{"formula": "aqueous [Ru(HCO3)(OH)(H2O)4]⁺", "case": "octahedral, doublet, ligand bound by 1 O, protonated at O; ligand, in any protonation state: carbonate", "xc": "B3LYP-D4/C-PCM with 12 explicit outer waters", "mean bond length from Ru to the ligand's O [Å]": 2.024, "mean bond length from Ru to hydroxide [Å]": 1.975, "mean bond length from Ru to water [Å]": 2.091, "number of hydrogen bonds donated to the outer waters": 9, "number of hydrogen bonds accepted from the outer waters": 4}
{"formula": "Ru(HO₂)(OH)(H₂O)₄²⁺ (aq)", "case": "octahedral, triplet, ligand bound by 1 O, protonated at O; ligand, in any protonation state: peroxide", "xc": "B3LYP-D4/C-PCM with 12 explicit outer waters", "mean bond length from Ru to the ligand's O [Å]": 1.891, "mean bond length from Ru to hydroxide [Å]": 1.885, "mean bond length from Ru to water [Å]": 2.073, "number of hydrogen bonds donated to the outer waters": 9, "number of hydrogen bonds accepted from the outer waters": 1}
{"formula": "aqueous [Ru(HO₂)(OH)₃(H₂O)₂] complex", "case": "octahedral, triplet, ligand bound by 1 O, protonated at O; ligand, in any protonation state: peroxide", "xc": "B3LYP-D4/C-PCM with 12 explicit outer waters", "mean bond length from Ru to the ligand's O [Å]": 1.917, "mean bond length from Ru to hydroxide [Å]": 1.966, "mean bond length from Ru to water [Å]": 2.106, "number of hydrogen bonds donated to the outer waters": 6, "number of hydrogen bonds accepted from the outer waters": 6}